Computed values

CuZnRhO4 (Imma), at 600 K by r²SCAN => phonon frequency below which 50% of the heat is carried 63 cm-1, phonon frequency below which 90% of the heat is carried 165 cm-1
monoclinic yttrium oxyorthogermanate (Y$_2$GeO$_5$) (#15), at 600 K by r²SCAN => phonon frequency below which 50% of the heat is carried 55 cm-1, phonon frequency below which 90% of the heat is carried 233 cm-1
orthorhombic lanthanum indate, at 600 K by r²SCAN => phonon frequency below which 50% of the heat is carried 55 cm-1, phonon frequency below which 90% of the heat is carried 266 cm-1
rhombohedral InS$_6$ScY$_2$ (#146), at 600 K by r²SCAN => phonon frequency below which 50% of the heat is carried 42 cm-1, phonon frequency below which 90% of the heat is carried 115 cm-1